First-principles data

formula; symmetry; functional; remark; isotropic aggregate V_P [km s⁻¹]; polycrystalline transverse sound velocity [km s⁻¹]; Debye temperature derived from elastic moduli [K]; expt.
MgScPtZn; F-43m, #216; PET-MAD-S 1.6 (machine-learned potential); -; 4.303; 2.220; 288.5; -
B20 CoSi; P213; r²SCAN; -; 7.840; 4.404; 665.8; Debye temperature = 625 K (B20, from elastic constants)
CdSn3Se4; Pm-3m; PBEsol; -; 3.828; 2.038; 231.0; -
ZnCd3O2S2; C2; PBEsol; -; 4.485; 1.894; 241.0; -
rock-salt CsF; Fm-3m, #225; PBEsol; -; 2.916; 1.515; 169.5; Debye temperature = 245 K (from measurements near half the Debye temperature)
Zr3TiNb2N6; C2/m, #12; PBEsol; -; 8.246; 4.670; 695.8; -
InGaAl2Sb3As; Cm, #8; PBEsol; -; 4.281; 2.382; 258.0; -
SrCa2TeSe2; Cm; PBEsol; doubtful: it relaxed to a cell whose proportions differ from the given one's by over 8%; 4.371; 2.569; 276.9; -